Calculations on a neutral Ac-on-K antisite in KAcSeTe (R3m) (28-atom cell, from the pure elements) with SCAN+rVV10 (remark: doubtful: it includes the strain energy of another functional's geometry) yield a formation energy of 0.58 eV.
Calculations on the neutral point defect V_{Cu} in intermetallic Ta3Cu2 (No. 139) (Cu-rich limit, 25-atom supercell) with r2SCAN+SOC (remark: doubtful: it includes the strain energy of another functional's geometry) yield a formation energy of 1.60 eV.
With PBEsol, we obtain for the neutral point defect Y_{i} in Y5Ge3 (yttrium germanide) (No. 193) (Ge-rich limit, 32-atom supercell) a formation energy of 4.58 eV.
With HSE06, we obtain for the neutral point defect Ge_{Si} (site 2 of 6) in Si8CGe7 (No. 8) (supercell size: 32 atoms, reference: pure elements) (remark: doubtful: it includes the strain energy of another functional's geometry) a formation energy of 0.07 eV.
Calculations on the neutral point defect v_{V} (site 1 of 2) in V2CGe (No. 160) (supercell size: 28 atoms, reference: pure elements) with HSE06 (remark: doubtful: it includes the strain energy of another functional's geometry) yield a formation energy of 3.00 eV.
With vdW-DF, we obtain for the neutral point defect As_{P} (site 2 of 7) in Al3In5P7As (No. 160) (supercell size: 64 atoms, reference: pure elements) (remark: doubtful: it includes the strain energy of another functional's geometry) a formation energy of 0.40 eV.
With r2SCAN+D3(BJ)-ATM, we obtain for the neutral point defect V_{O} (3-fold site) in AlLiSi2O6 (No. 21) (supercell size: 40 atoms, reference: pure elements) a formation energy of 6.27 eV.
Calculations on the neutral point defect V_{Sn} (site 2 of 3) in intermetallic La2Ir3PtSn4 (No. 115) (supercell size: 30 atoms, reference: pure elements) with r2SCAN yield a formation energy of 2.79 eV.
With HSE06, we obtain for the neutral point defect V_{Ru} in Ru3Ge7 (ruthenium germanide) (No. 229) (Ge-rich limit, 40-atom supercell) (remark: doubtful: it includes the strain energy of another functional's geometry) a formation energy of 1.13 eV.
With PBEsol, we obtain for the neutral point defect V_{Te} in SnCr2Te4 (tin chromium telluride) (No. 141) (supercell size: 28 atoms, reference: pure elements) a formation energy of 1.81 eV.
With PET-OMat-S (machine-learned potential), we obtain for the neutral point defect V_{Ti} in Ti3Zn2N (titanium zinc nitride) (No. 213) (supercell size: 24 atoms, reference: pure elements) a formation energy of 2.66 eV.
Calculations on the neutral point defect Ge_{Sn} (next to 1 Ge and 3 Sn) in Sn3GeSi2 (No. 8) (supercell size: 36 atoms, reference: pure elements) with r2SCAN yield a formation energy of -0.02 eV.
Calculations on the neutral point defect Si_{i} in Ge2Si5C5 (No. 156) (supercell size: 48 atoms, reference: pure elements) with optPBE-vdW (remark: doubtful: it includes the strain energy of another functional's geometry) yield a formation energy of 2.45 eV.
Calculations on the neutral point defect V_{In} (site 1 of 5) in Ga2In5P6As (No. 160) (supercell size: 42 atoms, reference: pure elements) with MACE-MPA-0+D3(BJ) (machine-learned potential) yield a formation energy of 3.04 eV.
Calculations on the neutral point defect Ti_{Zr} in a sheet of Zr2TiTe6 (zirconium titanium telluride) (supercell size: 27 atoms, reference: pure elements) with r2SCAN+SOC (remark: doubtful: it includes the strain energy of another functional's geometry) yield a formation energy of 0.75 eV.
With SevenNet-0 (machine-learned potential), we obtain for a neutral Y vacancy in YSc2In3N6 (P4/mmm) (48-atom cell, from the pure elements) a formation energy of 5.53 eV.